DFT results

When amorphous Cu50Zr50 with one Cu atom replaced by Mo (average over sites) is calculated with r2SCAN meta-GGA (remark: not checked against measurements; a learned potential made the glass; some hops end in hardly any well; only 1 site gave a value; sites were chosen for an easy hop of the host's atom), the barrier to hop into a neighbouring Cu vacancy is 0.24 eV.